Computed values

HSE06-D3//r²SCAN+rVV10 gives SiH2(NEt2)2 adsorbed on amorphous SiO2 with 4.1 OH per nm² (coverage 0.69 per nm², intact) (remark: the same calculation in r2SCAN+rVV10 missed its lab check; one small patch, and a learned potential made the glass; the surface is metastable, as it has a lower form) an E_ads (negative for stable adsorption) of -1.30 eV.
optB88-vdW//rev-vdW-DF2 gives CF2O adsorbed on Mo(110) (remark: the same calculation in rev-vdW-DF2 missed its lab check; some starts fell apart, so it may be short-lived) an adsorption energy (negative values indicate binding) of -1.48 eV and an E_f (vs. H2O(g), CH4(g), HF(g), H2(g)) of 1.20 eV.
rev-vdW-DF2//r²SCAN+rVV10 gives Br2 adsorbed on silicon (100)-(2×1) terminated with one H per dimer atom (associative (non-dissociative) adsorption at 0.85 nm⁻²) (remark: not checked against measurements; at best metastable, as a reacted form is lower in r2SCAN+rVV10) an E_ads (negative for stable adsorption) of -0.39 eV.
optB88-vdW//rev-vdW-DF2 gives HN(CH3)2 on Si-terminated NiSi2(111) (remark: the same calculation in rev-vdW-DF2 missed its lab check) an adsorption energy (negative values indicate binding) of -1.19 eV and a formation energy referenced to gas-phase CH4, NH3 and H2 of 0.69 eV.
r²SCAN+rVV10//rev-vdW-DF2 predicts that RuF4 adsorbed on Ru(0001) (remark: the same calculation in rev-vdW-DF2 missed its lab check; some starts fell apart, so it may be short-lived) has an adsorption energy (negative values indicate binding) of -4.28 eV and a formation energy w.r.t. Ru(s) + HF(g) + H2(g) of -0.71 eV.
rev-vdW-DF2//r²SCAN+rVV10 gives BuOH adsorbed on hydroxylated anatase TiO2(001), with 4.7 terminal OH per nm² (coverage 0.78 per nm², intact) (remark: not checked against measurements; the real surface's reconstruction is left out) an E_ads (negative for stable adsorption) of -0.82 eV.
ωB97M-V//r²SCAN+rVV10 predicts that N2 on an initially clean, non-crystalline InGaZnO4 surface (associative (non-dissociative) adsorption at 0.86 nm⁻²) (remark: not checked against measurements; one small patch, and a learned potential made the glass) has an E_ads (negative for stable adsorption) of -0.35 eV.
optB88-vdW//rev-vdW-DF2 gives adsorbed H2 on Rh(111) with preadsorbed CH2CHCH2 at 3.0 per nm² (A = 1.01 nm²) (remark: the same calculation in rev-vdW-DF2 missed its lab check on clean surfaces; an adsorbed state may be short-lived; it may split as it lands) an adsorption energy (negative values indicate binding) of -0.22 eV and a shift in adsorption energy vs. the clean surface (positive if weaker) of 0.17 eV.